Computed values

Formula; Symmetry; System; Theory; Result
luzonite Ga3AlAs4; -; Cd dopant on a Ga site (Cd_Ga), an ordered alloy; r2SCAN; Bader charge of the Cd atom (defect charge -1) 0.52 e
HfZrO4; Cmmm; Cd on Hf's site; r2SCAN; Bader charge of the Cd atom (defect charge -2) 1.37 e
CaF2; Fm-3m, No. 225; Cd dopant on a Ca site (Cd_Ca); r2SCAN; "Bader charge of the Cd atom (defect charge 0) 1.53 e; Bader charge of the Cd atom (defect charge -2) 0.22 e"
MgAl2O4 spinel; Fd-3m; Cd on Al's site; r2SCAN; Bader charge of the Cd atom (defect charge -1) 1.25 e